Computed values

GGA-PBE gives tetragonal ordered Sr<sub>0.5</sub>Ca<sub>0.5</sub>HfO<sub>3</sub> in I-42m a formation energy per atom of -3.36 eV/atom.